crystal & symmetry & method & result \\
\hline
L10 MnIr(110) surface & P4/mmm & DFT (r2SCAN) & WF 4.77 eV \\
orthorhombic SrZrO$_3$ & Pnma & hybrid DFT (HSE06) & calculated direct band gap 5.34 eV \\